Computed values

formula	symmetry	theory	ΘD (elastic) [K]
IMgSbTe2	C2/m	r2SCAN meta-GGA	172.6